First-principles data

Calculations on one adsorbed molybdenum atom at a step with a triangular microfacet (B type) on the (0001) surface of osmium with RPBE (remark: the same calculation in r2SCAN+rVV10 missed its lab check on metal adatoms) yield an E_ads at the step foot (vs. free atom, negative = bound) of -5.296 eV.
With r2SCAN, we obtain for substitutional Sb on the Si site paired with substitutional B on the Si site in zincblende SiGe (an ordered alloy, charge 0, Cs symmetry, local vibrational mode: the 3rd highest of 3) a harmonic frequency of 541 cm-1, a harmonic vibrational frequency (64-site supercell, single k-point) of 529 cm-1 and a harmonic local-mode frequency with boron-10 substituted for the defect's boron-11 atom of 566 cm-1.
With rev-vdW-DF2, we obtain for an ordered monolayer of the alkyne C6H10 (R-C≡CH → RCC* + ½ H2, R = butyl) on pristine Ag(111) (surface density 5.56 molecules per nm², 2 in each cell) (remark: not checked against measurements) a monolayer formation energy per molecule from the uncoated substrate and the vapor (negative values favorable) of -0.33 eV, a monolayer formation energy per unit area from the uncoated surface and the gas (negative if favourable) of -1.8 eV/nm² and a surface work function prior to functionalisation of 4.77 eV.
Calculations on the reactant complex of the gas-phase oxygen transfer Ir(EtCp)(CO) + N2O → IrO(EtCp)(CO) + N2 (triplet) with PW6B95-D3(BJ)//ωB97X-D3(BJ) (remark: not checked against measurements; strong spin-orbit coupling is left out) yield an enthalpy change from the free reactants at 298 K of -19.9 kJ/mol.